Crystal  Case  Theory  Remark  Result
dissociation of adsorbed AlCl₃ into adsorbed AlCl₂ and Cl on the Al/Ru-terminated RuAl(110) surface  -  harmonic transition-state theory on optB88-vdW//rev-vdW-DF2  the same calculation in rev-vdW-DF2 missed its lab check on barriers; it probably has a faster way to split  log10 k_fwd (s⁻¹) at 200 °C 11.4; log10 k_fwd (s⁻¹) at 300 °C 11.7; log10 k_fwd (s⁻¹) at 400 °C 11.8; log₁₀(k_−1/s⁻¹), reverse step, per site with θ = 1 for each reacting adsorbate, T = 300 °C 12.0; log10 of the reaction probability per incident gas molecule at 300 °C 0.0
surface reaction Al(CH₃CH(CH₂)CH₃)Cl₂(ads) → Al(CH₃CH(CH₂)CH₃)Cl(ads) + Cl(ads) on aluminum-terminated Ni₂Al₃(101̄1)  -  harmonic transition-state theory on r2SCAN+rVV10//rev-vdW-DF2  the same calculation in rev-vdW-DF2 missed its lab check on barriers  log10 k_fwd (s⁻¹) at 200 °C 8.2; log10 k_fwd (s⁻¹) at 300 °C 9.1; log10 k_fwd (s⁻¹) at 400 °C 9.7; log₁₀(k_−1/s⁻¹), reverse step, per site with θ = 1 for each reacting adsorbate, T = 300 °C 9.5; log10 of the reaction probability per incident gas molecule at 300 °C 0.0
reaction SiH₃Cl* → SiH₂Cl* + H* on Si-terminated NbSi₂(101̄2) precovered with 3.9 N(CH₃)₂ per nm²  1.53 nm² cell  harmonic transition-state theory on optB88-vdW//rev-vdW-DF2  the same calculation in rev-vdW-DF2 missed its lab check on clean surfaces' barriers; an adsorbed state may be short-lived; the layer rearranges into a higher form than its reference, and a lower one may exist  log10 k_fwd (s⁻¹) at 200 °C 8.3; log10 k_fwd (s⁻¹) at 300 °C 8.8; log10 k_fwd (s⁻¹) at 400 °C 9.1
SiH₃N(CH₃)₂* → N(CH₃)₂* + SiH₃* step on Si-terminated tetragonal-phase WSi₂(112) at a CH₃ pre-coverage of 4.8 nm⁻²  1.24 nm² cell  harmonic transition-state theory on optB88-vdW//rev-vdW-DF2  the same calculation in rev-vdW-DF2 missed its lab check on clean surfaces' barriers; the layer rearranges into a higher form than its reference, and a lower one may exist; may be too fast, as any rise to the separated fragments isn't counted  log10 k_fwd (s⁻¹) at 200 °C -1.6; log10 k_fwd (s⁻¹) at 300 °C 0.4; log10 k_fwd (s⁻¹) at 400 °C 1.9; log10 of the reactive sticking coefficient at 300 °C, neglecting site blocking by the layer -12.7